Simulation summary

siloxane-bridged α-quartz SiO2(0001) with 7.0 HCl/nm² adsorbed on the bare surface, A = 1.44 nm² per surface cell / r2SCAN+rVV10 (remark: a rebuilt layer, which a real surface needn't reach; from a provisional projection) / ICOHP(Cl-Si), mean for added Cl bonded to 1 Si -7.55 eV / mean chlorine–silicon bond order (ICOBI) for added chlorine bound to 1 Si 0.83
originally adsorbate-free Si(100) with buckled dimer rows in p(2×2) order, with 3.4 HBr nm⁻² added by adsorption, removal of one surface atom as SiBr4(g), A = 1.18 nm² per surface cell / HSE06//r2SCAN+rVV10 (remark: not checked against measurements; an upper bound) / E_removal (easiest site found, any ligands from the surface) 6.64 eV
the reaction CH* → C* + H* on Mo(321) / harmonic transition-state theory on rev-vdW-DF2 (remark: this method missed its lab check on barriers) / decadic logarithm of the forward rate coefficient in s⁻¹ at 200 °C 6.0 / decadic logarithm of the forward rate coefficient in s⁻¹ at 300 °C 7.2 / decadic logarithm of the forward rate coefficient in s⁻¹ at 400 °C 8.1 / log10 of the backward rate constant in site⁻¹ s⁻¹ at 300 °C and unit coverages 5.2
wurtzite AlN (0001) slab model (space group P63mc, 10 cation layers, no substrate), 2×2 supercell, 3 OH⁻ adsorbed on the positive surface and as many H⁺ on the negative surface per 33 Å² cell / r2SCAN on r2SCAN+rVV10 geometries (remark: not checked against measurements; sensitive to the arrangement of H) / vacuum level step across the film (positive-polarization side minus negative-polarization side) 2.74 eV
gas-phase reaction CoCl2(tmeda) + H2 → CoHCl(tmeda) + HCl, tmeda: tetramethylethylenediamine / transition-state theory on PBE0-D3(BJ)//ωB97M-V (remark: not checked against measurements; the saddle lies below the separated products; oxidative addition wasn't searched) / log10 of the pseudo-first-order rate constant in s⁻¹ at 100 Pa of co-reactant and 200 °C -9.7 / log10 of the pseudo-first-order rate constant in s⁻¹ at 100 Pa of co-reactant and 300 °C -6.5 / log10 of the pseudo-first-order rate constant in s⁻¹ at 100 Pa of co-reactant and 400 °C -4.3
gas-phase dissociative electron attachment e⁻ + RhMeF2 → RhMeF⁻ + F / PBE0-D3(BJ)//ωB97X-D3(BJ) (remark: not checked against measurements) / thermochemical threshold Eth(0 K) 2.07 eV
underdense amorphous InGaZnO4 of density 5.24 g/cm³, Zn atom (bonded to 4 O; 3.98 Å from the defect) at an O vacancy holding one H (charge -1; as H on metal; the missing O was bonded to 2 Ga and 1 Zn; nearest metals Ga at 1.8 Å, Ga at 1.9 Å, Zn at 2.4 Å, Zn at 3.1 Å and Zn at 3.3 Å) / r2SCAN meta-GGA (remark: not checked against measurements; a learned potential made the glass; metals trap two of the electrons, and in HSE06 such forms are almost never as stable as charge +1; without the cell's charged background, about 0.2 eV higher per unit of positive charge; with the core hole its sign may differ) / initial-state ΔBE(Zn 1s) vs. the Zn mean in the defect-free film -0.32 eV / initial-state zinc 1s core-electron binding energy minus that of the same atom without the defect 0.03 eV
amorphous In-Ga-Zn oxide (In:Ga:Zn = 3:1:1), Zn atom (bonded to 4 O; 3.43 Å from the defect) at interstitial H (charge -1; as H on metal; nearest metals Zn at 1.7 Å, In at 1.9 Å, Zn at 2.5 Å, Ga at 3.0 Å and In at 3.1 Å) / r2SCAN meta-GGA (remark: such values missed their lab check; a learned potential made the glass; usually not the lowest form at this charge) / ⁶⁷Zn quadrupole coupling constant (C_Q) -23.1 MHz / ηQ 0.72